hydroxylated α-cristobalite SiO₂(101) (single silanols, 4.9 OH/nm²), band of the Si-O stretch of O bonded to Mo and Si (mixed with the Mo-O stretch of O bonded to Mo and Si; one mode per cell) at the reacting site before the step O-MoCl3(OH)* + H2O → O-MoCl2(OH)2* + HCl (earlier: MoCl5 binds at O-H and loses Cl as HCl, then H2O replaces the grafted group's Cl with OH, releasing HCl), cell area 1.6 nm²; rev-vdW-DF2 (remark: such values missed their lab check in r2SCAN+rVV10); harmonic vibrational frequency: 943 cm^-1